Calculated properties

With rev-vdW-DF2, we obtain for cyclo[C(CH2CH3)(SiCl)CHCHCHCH]* → EtCp* + SiCl* on Co/Si-terminated CoSi2(110) a dTS(C-Si), breaking bond of 2.92 Å, a ν‡ (magnitude of the imaginary frequency, fixed slab) of 112 cm-1, a net atomic Bader charges summed over the adsorbate in the transition state of -0.51 e and a ZPVE correction to the forward barrier height of -0.04 eV.